DFT results

Formula; Case; Method; Remark; Isotropic ¹⁸¹Ta hyperfine coupling a [MHz]
4H-silicon carbide; Ta replacing Si, 4H polytype, charge -1, spin 1, on the quasi-cubic site of Si, about C3v symmetry, nucleus: Ta with 5 C at 2.07 to 2.77 Å, part of the defect and with the most spin; HSE06 hybrid DFT; "transition-metal guests' couplings missed their lab check; much of the isotropic part may be the PAW potential's error; the PAW potential made test molecules' isotropic parts too large; the orbital term is left out, and may be large; the isotropic part lacks core polarization; in a test radical the isotropic part was over 25% off the all-electron value"; -196